With r²SCAN, we obtain for the hafnium titanium tantalum oxide HfTi2TaO8 (space group Cmmm, No. 65) a magnetization M of 0.08 Bohr magnetons per atom. Calculations on stannite Cu2CoSnSe4 with GGA-PBEsol yield a magnetization M of 0.31 Bohr magnetons per atom. Calculations on BaSrMgReO6 (space group F-43m, No. 216) with PW91 yield a magnetization M of 0.10 Bohr magnetons per atom. With rVV10, we obtain for PbTiCl6 (space group Pmma) a magnetization M of 0.02 Bohr magnetons per atom. With optB88-vdW, we obtain for CdMnSSe (space group Cm, No. 8) (biaxially strained by -1.5% in the (001) plane, cell otherwise fixed) a magnetization M of 1.25 Bohr magnetons per atom. Calculations on LiMgZnMn3O8 (space group R3m) (-2.25% biaxial strain in the (0001) plane, other dimensions held) with GGA-PBEsol yield a magnetization M of 0.57 Bohr magnetons per atom. Calculations on a nanosheet of NiSnO2Cl2 with HSEsol yield a magnetization M of 0.33 Bohr magnetons per atom. Calculations on Heusler compound CrRu2Si with GGA-PBE (remark: not the ground state) yield a magnetization M of 0.50 Bohr magnetons per atom. With GGA-PBE, we obtain for the potassium sodium nickel fluoride KNaNiF4 (space group Fmm2, No. 42) (under biaxial strain of -0.5% in the (001) plane) a magnetization M of 0.00 Bohr magnetons per atom. With HSEsol, we obtain for FeMnSSe (space group R3m) a magnetization M of 1.25 Bohr magnetons per atom. Calculations on the zirconium titanium chromium nitride ZrTi3CrN5 (space group I4mm, No. 107) with GGA-PBE yield a magnetization M of 0.23 Bohr magnetons per atom. With WC, we obtain for the gold manganese phosphide AuMnP (space group P-62m, No. 189) a magnetization M of 1.14 Bohr magnetons per atom.